DFT results

## H_ad–Cr_Mo complex, free-standing 2H-phase MoTe₂ single layer
DFT-HSE06 results
remark: the same atoms are lower as another defect; such sites, shapes and spins missed their lab check
h_H above the outer atomic plane (q = -2): 1.34 angstrom
Q_B(H) at q = -2: -0.27 e